SiO2 (P1, no. 1), neutral vacant O site (site 7 of 8), 24-atom simulation cell, Si-rich chemical potentials; DFT-LDA (remark: doubtful: it includes the strain energy of another functional's geometry); formation enthalpy 1.4 eV
AuCo3 (Pm-3m, no. 221), neutral Au-on-Co antisite defect, 32-atom simulation cell, Co-rich chemical potentials; GGA-PBEsol; formation enthalpy -0.2 eV
CdO (F-43m, no. 216), (110) surface plane, t_film = 7.2 Å; r²SCAN; VBM depth below vacuum 5.9 eV
ordered Zr0.5Ti0.5N (P4/mmm, no. 123); GGA-PBE; V/N 11 Å^3/atom
ordered Zr0.5Ti0.5Si2 (Amm2, no. 38), (010) surface plane, t_film = 5.4 Å; GGA-PBEsol; density of states N(E) averaged over approximately EF ± 0.2 eV 0.802 states/eV per atom
NiLiP2O7 (C2, no. 5), neutral Li-on-P antisite defect, supercell of 33 atoms; r²SCAN; density of states N(E) averaged over approximately EF ± 0.4 eV 0.100 states/eV per atom; electron spin polarization in an energy window around EF -19.98 %; total magnetic moment per cell 5.001 μ_B; highest spin magnetic moment among all atomic sites 0.975 μ_B
ordered Hf1.5Ti0.5CN (P4mm, no. 99), (110) surface plane, t_film = 9.1 Å; r²SCAN; E_surf 1.6 J m-2
ordered NaAgSb2Se3.5S0.5 (Cm, no. 8); BLYP (remark: doubtful: it includes the strain energy of another functional's geometry); E_f -0.3 eV per atom
Ga2InSc3N6 (P3m1, no. 156), neutral Sc-on-In antisite defect, supercell of 48 atoms; GGA-PBEsol; calculated width of the largest electronic gap close to EF 1.024 eV; calculated HOMO-LUMO gap 1.024 eV
Cu2O (Pn-3m, no. 224), neutral F at an interstitial site, supercell of 24 atoms; LDA+U; highest spin magnetic moment among all atomic sites 0.133 μ_B
Te5Se7 (P1, no. 1), neutral vacant Se site (site 5 of 7), 36-atom simulation cell, Se-rich chemical potentials; GGA-PBE (remark: doubtful: it includes the strain energy of another functional's geometry); formation enthalpy 0.7 eV
In2AuNi3 (I4mm, no. 107), (100) surface plane, t_film = 3.9 Å; r²SCAN (remark: doubtful: it includes the strain energy of another functional's geometry); E_surf 1.2 J m-2